DFT results

We ran transition-state theory on rev-vdW-DF2 with r²SCAN+rVV10's prefactor on one adsorbed Mg atom on the bare (110) surface of NiAl (remark: the same calculation in r2SCAN+rVV10 missed its lab check on barriers) and found that its jump rate per path in the next-easiest direction after the easiest at 25 °C is 11000 s⁻¹, its jump rate per path in the next-easiest direction after the easiest at 100 °C is 550000 s⁻¹, its jump rate per path in the next-easiest direction after the easiest at 250 °C is 5e+07 s⁻¹ and its jump rate per path in the next-easiest direction after the easiest at 400 °C is 6.1e+08 s⁻¹.